According to hybrid DFT (HSE06), vacant O site in amorphous InGaZnO4 (168-atom sample no. 1, Fermi level at the conduction band minimum, against ½O2) (remark: a learned potential made the glass; not checked against measurements; the highest saddle's energy is only estimated) has a lowest formation energy plus long-range migration barrier (charge +2) of 3.61 eV.